Computed values

Within PET-MAD-S 1.6 (machine-learned potential), RbBaI3 (Pnma) is found to have a volume of 47 Å³/atom.
A neutral Al-on-In antisite (site 1 of 2) in In2Ga3AlN6 (P3m1) (36-atom cell) was studied in HSE06@PBE, where its computed widest gap near the Fermi level equals 1.731 eV and its computed gap between filled and empty levels equals 1.731 eV.
Within PET-OMat-S (machine-learned potential), Ge replacing Al in GaAlNP (R3m) (1 in every 7 substituted) is found to have a substitution energy of 1.0 eV.
The (110) surface of yttrium orthovanadate (I41/amd) (5.0 Å thin film) was studied in PET-OMAD-S (machine-learned potential), where its surface energy equals 0.8 J/m2.